[r²SCAN+U] CsNa2FeO3 (Cmcm): highest magnetic moment on any atom = 3.65 μ_B, magnetisation μ_0M = 0.00 T, FM stabilisation energy against the most favourable competing order = -157 meV per magnetic atom